Calculated properties

* surface reaction cyclo[CH2CH2CH2CH2CH2]* -> cyclo[CH2CH2CH2CH2CH]* + H* on the (131) face of C54 TiSi2, Si/Ti-terminated, in the a < b < c setting: optB88-vdW//rev-vdW-DF2 (remark: the same calculation in rev-vdW-DF2 missed its lab check) Ea from the adsorbed reactant 0.77 eV, ETS − E(gas-phase reactant) -0.07 eV